Simulation summary

DFT (r2SCAN) gives PdAuRe2N4 (No. 6) a crystallographic density Dx of 13.10 g/cm3, an E_hull (compound itself excluded from the hull) of 197 meV/atom, a cohesive energy Ec of 5.13 eV per atom and a density of states at the Fermi level of 0.27 per eV per atom. r²SCAN, against HSE06's band edges gives a magnesium substitutional on scandium in YScS3 (No. 161) a donor depth below Ec of 2.46 eV and a dopant acceptor ionization energy EA − EV of 0.55 eV. DFT (r2SCAN) predicts that the (111) surface of Bi2Mn3InO11 (Pn-3) has an E_vac − EF of 6.26 eV. DFT (r2SCAN) gives CaGaAlSi (No. 63) a magnetization M of 0.00 Bohr magnetons per atom. DFT (r2SCAN) predicts that Ti5CN3 (No. 166) (remark: the magnetic order is undecided) has a maximum atomic magnetic moment μ_max of 0.11 Bohr magnetons, a saturation magnetic polarisation Js of 0.04 T, an absolute DOS spin polarization at EF of 3 % and an energy of the lowest non-ferromagnetic order relative to the ferromagnetic state of 2 meV per magnetic atom. the study of a defect (r²SCAN, against HSE06's band edges, with one trapped carrier's self-interaction removed) predicts that a silicon substitutional on phosphorus in phosphorus oxynitride (No. 24) has a defect formation energy at mid-gap under the most favorable growth conditions of 2.21 eV. r²SCAN+rVV10 gives MoGa32Sn7Sb16Te8 (No. 111) a computed bandgap of 0.65 eV. DFT (r2SCAN) gives the LaBi11AuTa3O28(01-1) surface (No. 1) a specific surface energy of 0.64 J m-2.